Calculations on γ-LiAlO$_{2}$ with r2SCAN meta-GGA yield a computed smallest valence-to-conduction band separation at the same k-point of 5.50 eV.